Computed values

Crystal  System  Theory  Remark  Result
AlEt3 adsorbed on Si(100)-(2×1), with one F on each dimer atom  coverage 0.85 per nm², reacted: split into AlC4H10F (with F from the surface, on F) and C2H5 (on Si), 1 Al-C bond opened  rev-vdW-DF2//r²SCAN+rVV10  not checked against measurements; counts from the monomer, though the vapour can be largely dimers; other products may be lower  energy change on reactive adsorption of the gas-phase molecule (negative if exothermic) -2.29 eV
TaCl₅(ads) → TaCl₄(ads) + Cl(ads) on TaSi₂(101̄2) (Si termination, Ta precoverage 17.7 nm⁻²)  1.53 nm² cell  harmonic transition-state theory on optB88-vdW//rev-vdW-DF2  the same calculation in rev-vdW-DF2 missed its lab check on clean surfaces' barriers; the layer has a lower arrangement that the search missed; the surface itself rearranges; may be too fast, as any rise to the separated fragments isn't counted  log10 of the fraction of gas-phase collisions with the surface that lead to reaction at 300 °C 0.0